Calculated properties

Within HSE06, an O atom (bonded to 2 Si at 1.61 to 1.63 Å with an angle of 160°; 3.5 Å from the defect's centre; 2.8 Å into the amorphous SiO2 from the interface) at a Si dangling bond (backed by two O and one Si) with added SH (charge 0; 2.1 Å into the amorphous SiO2 from the interface) in a stack of SiO₂/Si(110) interface (remark: one small model of the interface) is found to have an intrinsic-atomic-orbital (IAO) charge of O (ground state) of -0.92 e.
An O atom (bonded to 1 Ga at 1.84 Å and 2 In at 2.15 to 2.18 Å; 5.1 Å from the defect's centre; 1.3 Å into the amorphous In3GaZn2O8 from the interface) at an O vacancy (charge 0; 1.1 Å into the amorphous In3GaZn2O8 from the interface) in a stack of amorphous Al2O3 on amorphous In3GaZn2O8 was studied in HSE06 (remark: one small model of the interface; includes a wider rearrangement of the stack; atoms move off their sites), where its intrinsic-atomic-orbital (IAO) charge of O (ground state) equals -0.82 e.
Within HSE06, an O atom (bonded to 1 N at 1.20 Å and 1 Zn at 2.10 Å with an angle of 116°; bonded to the added N; 0.5 Å into the amorphous InGa3Zn2O8 from the interface) at an O vacancy with added N (charge +5; 0.3 Å into the amorphous HfO2 from the interface) in a stack of amorphous HfO2 on amorphous InGa3Zn2O8 (remark: one small model of the interface; includes a wider rearrangement of the stack; atoms move off their sites) is found to have an intrinsic-atomic-orbital (IAO) charge of O (ground state) of -0.32 e.
An O atom (bonded to 2 Si at 1.62 to 1.64 Å with an angle of 114°; 2.5 Å from the defect's centre; 4.4 Å into the amorphous SiO2 from the interface) at an O vacancy (charge 0; 5.7 Å into the amorphous SiO2 from the interface) in a stack of orthorhombic Hf0.5Zr0.5O2(100) on amorphous SiO2 was studied in HSE06 (remark: one small model of the interface; the alloy is an ordered stand-in), where its intrinsic-atomic-orbital (IAO) charge of O (ground state) equals -0.92 e.
An O atom (bonded to 3 Al at 1.85 to 1.94 Å; 5.0 Å from the defect's centre; 0.6 Å into the amorphous Al2O3 from the interface) at an O vacancy (charge +2; 1.0 Å into the amorphous InGaZn4O7 from the interface) in a stack of amorphous InGaZn₄O₇ with an amorphous Al₂O₃ overlayer was studied in HSE06 (remark: one small model of the interface; includes a wider rearrangement of the stack), where its intrinsic-atomic-orbital (IAO) charge of O (ground state) equals -0.92 e.
Within HSE06, an O atom (bonded to 1 In at 2.07 Å, 1 Hf at 2.07 Å and 2 Zn at 2.18 to 2.25 Å; bonded to the added Hf; 2.5 Å into the amorphous InGaZnO4 from the interface) at Hf on Ga's site with added H (charge +2; 2.3 Å into the amorphous InGaZnO4 from the interface) in a stack of amorphous InGaZnO₄ with an amorphous HfO₂ overlayer (remark: one small model of the interface; includes a wider rearrangement of the stack) is found to have an intrinsic-atomic-orbital (IAO) charge of O (ground state) of -0.98 e.
An added O atom (bonded to 3 In at 2.08 to 2.20 Å and 1 Zn at 2.09 Å; 3.6 Å into the amorphous InGaZnO4 from the interface) at interstitial O (charge -2; 3.6 Å into the amorphous InGaZnO4 from the interface) in a stack of amorphous InGaZnO₄ with an amorphous SiO₂ overlayer was studied in HSE06 (remark: one small model of the interface; includes a wider rearrangement of the stack), where its intrinsic-atomic-orbital (IAO) charge of O (ground state) equals -0.94 e.
An O atom (bonded to 1 Si at 1.59 Å and 1 Zr at 1.98 Å with an angle of 170°; 2.4 Å from the defect's centre; 0.1 Å into the amorphous SiO2 from the SiO2/Hf0.5Zr0.5O2 interface nearest the channel's lower face) at interstitial H (charge -1; 1.6 Å into the amorphous Hf0.5Zr0.5O2 from the SiO2/Hf0.5Zr0.5O2 interface nearest the channel's lower face) in a stack of Hf₀.₅Zr₀.₅O₂/SiO₂/Si(001) was studied in HSE06 (remark: one small model of the interface; includes a wider rearrangement of the stack), where its intrinsic-atomic-orbital (IAO) charge of O (ground state) equals -0.85 e.